Computed values

Ta5Pt in C2/m, (110) surface, 12.7 Å film / PBEsol / electron work function 3.80 eV